Calculated properties

Calculations on tetragonal V8Au (I4/mmm, no. 139) with r2SCAN meta-GGA yield a lowest optical phonon frequency at Γ (imaginary shown as negative) of 117.1 cm-1.
Calculations on cubic TiMnRhPb (F-43m, no. 216) with r2SCAN meta-GGA yield a density of states N(E) averaged over approximately E_F ± 0.2 eV of 0.157 states/eV per atom and an average Fermi velocity of 1.714 10⁵ m/s.
Calculations on D023 Pd3In ((100)-plane biaxial strain: +2%) with r2SCAN meta-GGA (remark: doubtful: the average over energy may be far from the value at the Fermi level itself, and can even change the other way) yield a density of states N(E) averaged over approximately E_F ± 0.2 eV of 0.336 states/eV per atom.
Calculations on tetragonal CdSn3 (I4/mmm, no. 139) (same cell size and shape as InSn3) with WC (remark: doubtful) yield a density of states N(E) averaged over approximately E_F ± 0.2 eV of 0.523 states/eV per atom and an average Fermi velocity of 9.884 10⁵ m/s.
Calculations on SnW4S3Se7 (P3m1) with r²SCAN+rVV10 yield a lowest optical phonon frequency at Γ (imaginary shown as negative) of 13.27 cm-1.
Calculations on tetragonal RbNaCdSnS4 (I-4, no. 82) with DFT (PBEsol) yield a harmonic average of the effective mass of holes over crystal directions of 0.874 m_e, a G_VRH of 11.77 GPa, a VRH-averaged elastic modulus E of 30.87 GPa, an elastic tensor component C11 of 62.89 GPa and an elastic tensor component C12 of 28.35 GPa.
Calculations on LiPdP (F-43m) with PBEsol+DMFT yield a largest persistent d-electron local moment in the paramagnet of 0.029 μ_B, a max. instantaneous d moment of 0.819 μ_B and a quasiparticle mass enhancement 1/Z of 1.035.
With DFT (PBEsol), we obtain for rhombohedral MgBi2HfO6 (R3, no. 146) ([11-20]–[0001] shear strain: +3%) a computed E_g (direct) of 3.110 eV.
With DFT (PBEsol), we obtain for Zr4N (Cmmm) a cell volume per atom of 18.9 A^3/atom.
With DFT (PBEsol), we obtain for RbPdH3 (P63/mmc) a cell volume per atom of 15.9 A^3/atom.
Calculations on monoclinic PbSnSSe (P2/m, no. 10) ((010)-plane biaxial strain: +0.8%) with DFT (PBEsol) yield a lowest optical phonon frequency at Γ (imaginary shown as negative) of -64.73 cm-1.
With HSE06 hybrid DFT, we obtain for cubic SrSc2O4 (Fd-3m, no. 227) (same cell size and shape as CaSc2O4) a computed E_g (direct) of 5.869 eV.
Calculations on orthorhombic InBiS3 (Cmc2_1, no. 36) with MACE-MPA-0+D3(BJ) (machine-learned potential) yield a lowest optical phonon frequency at Γ (imaginary shown as negative) of 20.96 cm-1.
Calculations on orthorhombic ScIrCu (Cmcm, no. 63) with HSE06 hybrid DFT yield a Θ_D (elastic) of 294.0 K.
Calculations on cubic Zr2MoPt (Fm-3m, no. 225) with r2SCAN meta-GGA yield a cell volume per atom of 18.3 A^3/atom.
With DFT (PBEsol), we obtain for BaGaInS4 (P4/nbm) a Θ_D (elastic) of 234.2 K.
With HSE06 hybrid DFT, we obtain for orthorhombic PbSnTe2 (Pmmn, no. 59) a computed E_g (direct) of 0.656 eV.
Calculations on Bi2In2S (R-3m) with AM05 yield a density of states N(E) averaged over approximately E_F ± 0.2 eV of 0.449 states/eV per atom.
Calculations on tetragonal Ta3Pd2 (I4/mmm, no. 139) (same cell size and shape as V3Pd2) with HSE12s yield a computed electronic band gap of 0.00 eV.
With r2SCAN meta-GGA, we obtain for trigonal Sr3Ga3Ge2SbO14 (P321, no. 150) ((0001)-plane biaxial strain: +3%) a ΔE vs. the undeformed cell of 12.15 meV atom⁻¹ and a mean in-plane normal stress in the tension-positive convention of 4.595 GPa.
Calculations on tetragonal SrGaBS4 (P4/nbm, no. 125) with HSE06 hybrid DFT (remark: doubtful) yield an average electron effective mass of 0.49 m_e.
Calculations on beta-ZrSi (Cmcm) with PET-OMat-S (machine-learned potential) yield a lowest optical phonon frequency at Γ (imaginary shown as negative) of 152.0 cm-1.
With DFT (PBEsol), we obtain for Cs3VO2S2 (Imm2) (remark: without LO-TO splitting) a top zone-centre optical mode of 857 cm-1.
With r2SCAN meta-GGA, we obtain for tetragonal MgSc2Ir (P4/mmm, no. 123) a density of states N(E) averaged over approximately E_F ± 0.2 eV of 0.551 states/eV per atom, an orientationally averaged unscreened plasma frequency of 4.316 eV, an in-plane Drude plasma frequency of 3.989 eV, a ħω_p,c of 4.905 eV, an orientation-averaged ρλ product of 14.75 10⁻¹⁶ Ω m² and a resistivity–mean free path product in the basal plane of 16.17 10⁻¹⁶ Ω m².
Calculations on monoclinic Mg2Ge2PN3 (C2, no. 5) with DFT (PBEsol) yield a bulk modulus K of 118 GPa.
Calculations on tetragonal PtPd2In3 (P4/mmm, no. 123) with DFT (PBEsol) yield a density of states N(E) averaged over approximately E_F ± 0.2 eV of 0.369 states/eV per atom, a G_VRH of 29.68 GPa, a VRH-averaged elastic modulus E of 83.35 GPa, an elastic tensor component C11 of 162.2 GPa, an elastic tensor component C12 of 137.2 GPa and an elastic tensor component C13 of 135.8 GPa.
Calculations on cubic GeO (P2_13, no. 198) with r2SCAN meta-GGA (remark: without LO-TO splitting) yield a top zone-centre optical mode of 468 cm-1.
Calculations on monoclinic CdSnGeO5 (C2/c, no. 15) with MACE-MPA-0 (machine-learned potential) yield a formation energy per atom of -1.69 eV per atom.
Calculations on Cd4BeSeTe4 (R3m) with HSE06 hybrid DFT yield a formation energy per atom of -0.55 eV per atom.
With r2SCAN meta-GGA, we obtain for GaInNAs (Pmn21) a density of 6.058 g/cc, a mean nearest-neighbor separation of 2.121 Å, a unit-cell parameter a of 3.778 Å, a lattice constant b of 7.472 Å, a lattice constant c of 5.310 Å and an In–neighbour distance averaged over the 3 closest atoms of 2.220 Å.
With r2SCAN meta-GGA, we obtain for tetragonal AgCuGa2Se4 (I-42m, no. 121) a cell volume per atom of 23.3 A^3/atom.
With r²SCAN+SOC, we obtain for Y3Au2In (P4/mmm) (-2% biaxial strain in the (100) plane) a cell volume per atom of 23.7 A^3/atom.